First-principles data

Q: What does r2SCAN give for Hg2Co2O7 (Fd-3m)?
A: The D_calc is 8.88 g/cm³, the atomization energy per atom is 3.38 eV/atom and the electronic density of states at the Fermi level N(EF) is 0.395 per eV per atom.

Task: estimate the r2SCAN result for a neutral missing Ni atom (V_Ni) in tetragonal NiPdSi (No. 129).
Answer: net moment change per monovacancy (ΔM_vac) 0.00 μ_B